Q: What does hybrid DFT (HSE06) give for the (11-20) surface of In2S3 (space group R-3c) (9.9 Å film)?
A: The ionization energy is 6.8 eV.

Q: What does HISS give for the (100) surface of CsAlCl4 (space group Pnma) (5.8 Å film)?
A: The ionization energy is 9.0 eV.

Task: estimate the DFT-PBEsol result for the (010) surface of GaIn₃P₃Sb (space group Amm2) (8.4 Å slab).
Answer: ionization energy 4.6 eV

Task: estimate the optPBE-vdW result for a slab model of the (112̄0) surface of IrKS₂ (roughly 11 angstroms thick, using the ordered phase's crystallographic axes, outermost potassium atoms replaced by silver).
Answer: ionization energy 5.2 eV

Q: What does hybrid DFT (HSE06) give for the (100) surface of AgLi₂AsS₄ (space group I4̄2m) (13.9 Å slab)?
A: The ionization energy is 6.6 eV.

Task: estimate the rVV10 result for the (112̄0) surface of CuYMgP₂ (space group P3m1) (16.0 Å slab).
Answer: ionization energy 4.1 eV

Q: What does r2SCAN+D3(BJ) give for the (112̄0) surface of NaIBr₂ (space group P6₃/mmc) (4.6 Å slab)?
A: The ionization energy is 6.6 eV.

Task: estimate the r2SCAN+D3(BJ) result for a sheet of Ga4Se3S (space group Pmc21) (1 layer) (remark: doubtful).
Answer: ionization energy 6.2 eV

Q: What does r2SCAN+rVV10 give for neutral Va_Se (next to 2 Sb and 1 Sc) in a sheet of ScSbSe₂Te (30-atom supercell) (remark: doubtful)?
A: The ionization energy is 4.5 eV.

Task: estimate the hybrid DFT (HSE06) result for the (100) surface of GaZn₂PN₄ (space group I4̄) (11.1 Å slab).
Answer: ionization energy 6.9 eV

Task: estimate the HISS result for the (010) surface of Zn₂Hg₂CdSe₅ (space group Imm2) (4.2 Å slab).
Answer: ionization energy 6.1 eV

Task: estimate the SCAN+rVV10 result for the (110) surface of chalcopyrite SnCdSb₂ (18.4 Å slab).
Answer: ionization energy 4.6 eV

Q: What does hybrid DFT (HSE06) give for the (001) surface of NiVO4 (space group C2/m) (12.0 Å film) (remark: doubtful)?
A: The ionization energy is 7.0 eV.

Q: What does BEEF-vdW give for a two-dimensional crystal of Pt₂Hf₂S₃Se₅ (remark: doubtful)?
A: The ionization energy is 5.8 eV.

Q: What does DFT (r2SCAN) give for the (010) surface of AlGa₃Sc₂N₆ (space group Cmmm) (12.8 Å slab)?
A: The ionization energy is 3.8 eV.

Task: estimate the HSE06+D3 result for a sheet of Hf2S3Se (space group P21/m) (3 layers).
Answer: ionization energy 6.6 eV

Task: estimate the vdW-DF3-opt2 result for the (010) surface of Cd4HgTe5 (space group Cm) (9.2 Å film).
Answer: ionization energy 5.4 eV

Q: What does HSEsol+SOC give for a slab model of the (112̄0) surface of CuMgAs (roughly 8 angstroms thick, using the ordered phase's crystallographic axes, outermost magnesium atoms replaced by zinc)?
A: The ionization energy is 4.8 eV.

Q: What does DFT (r2SCAN) give for the (010) surface of CdBeSe₂ (space group Pmc2₁) (20.9 Å slab)?
A: The ionization energy is 5.7 eV.

Task: estimate the hybrid DFT (HSE06) result for the (110) surface of AlCuCoTa (space group F4̄3m) (4.2 Å slab).
Answer: ionization energy 4.7 eV

Q: What does hybrid DFT (HSE06) give for the (110) surface of BeH₂ (beryllium hydride) (space group I4̄2d) (11.1 Å slab)?
A: The ionization energy is 8.5 eV.

Task: estimate the hybrid DFT (HSE06) result for the (001) surface of Sr₃Si₂As₄ (space group C2/c) (9.3 Å slab).
Answer: ionization energy 4.5 eV

Q: What does hybrid DFT (HSE06) give for the (010) surface of Fe₂P₂O₇ (ferrous pyrophosphate) (space group P2₁/c) (4.9 Å slab)?
A: The ionization energy is 7.0 eV.

Q: What does hybrid DFT (HSE06) give for the (110) surface of ZnAg₂SiS₄ (space group Pmn2₁) (10.0 Å slab)?
A: The ionization energy is 6.2 eV.

Q: What does rev-vdW-DF2 give for a sheet of Ca2SCl2 (space group R-3m) (3 layers)?
A: The ionization energy is 7.2 eV.

Task: estimate the DFT (r2SCAN) result for the (010) surface of Ga₃In₂P₄As (space group Cm) (6.0 Å slab).
Answer: ionization energy 5.4 eV

Task: estimate the TASK result for the (010) surface of Cd2HgSSe2 (space group Cmc21) (7.4 Å film).
Answer: ionization energy 5.9 eV

Q: What does hybrid DFT (HSE06) give for the (11-20) surface of AgInSe2 (space group R3m) (6.5 Å film) (remark: doubtful: this k-mesh is coarse for a metal)?
A: The ionization energy is 6.0 eV.

Task: estimate the HISS result for the (100) surface of SnCdK₂S₄ (space group I4̄) (14.5 Å slab).
Answer: ionization energy 6.8 eV

Q: What does r2SCAN+D4 give for the (010) surface of Mg₃SSe₂ (space group Immm) (10.7 Å slab)?
A: The ionization energy is 5.4 eV.

Q: What does hybrid DFT (HSE06) give for the (10-11) surface of ilmenite-type MgGeO3 (space group R-3) (8.2 Å film)?
A: The ionization energy is 7.0 eV.

Task: estimate the DFT-PBEsol result for a two-dimensional crystal of ScTaO₄ (scandium tantalate) (space group P2/m) (3 ML).
Answer: ionization energy 8.2 eV